EAM (force field) gives Fe₂CoPt₃ [P2/m, No. 10] a Voigt–Reuss–Hill shear modulus of 59.91 GPa, a VRH-averaged elastic modulus E of 164.8 GPa, a Poisson's ratio (Voigt–Reuss–Hill average) of 0.375, a vL (polycrystal) of 4.292 km/s, a vt (polycrystal) of 1.917 km/s and an elastic-constant Debye temperature TD of 275.0 K.

SevenNet-l3i5 (machine-learned potential) gives PtPdGeSi [Pm, No. 6] a Voigt–Reuss–Hill shear modulus of 28.73 GPa, a VRH-averaged elastic modulus E of 80.70 GPa, a Poisson's ratio (Voigt–Reuss–Hill average) of 0.404, a vL (polycrystal) of 4.151 km/s, a vt (polycrystal) of 1.664 km/s and an elastic-constant Debye temperature TD of 222.2 K.

DFT (r2SCAN) predicts that wolframite-type gallium niobate has a Voigt–Reuss–Hill shear modulus of 83.58 GPa, a VRH-averaged elastic modulus E of 222.1 GPa, a Poisson's ratio (Voigt–Reuss–Hill average) of 0.329, a vL (polycrystal) of 7.453 km/s and a vt (polycrystal) of 3.765 km/s.

EAM (force field) predicts that FePt₆Au [I4/mmm, No. 139] has a Voigt–Reuss–Hill shear modulus of 68.09 GPa, a VRH-averaged elastic modulus E of 188.7 GPa, a maximum phonon frequency at Γ (simulation cell) of 191.5 cm^-1, a Poisson's ratio (Voigt–Reuss–Hill average) of 0.386, a vL (polycrystal) of 4.265 km/s and a vt (polycrystal) of 1.839 km/s.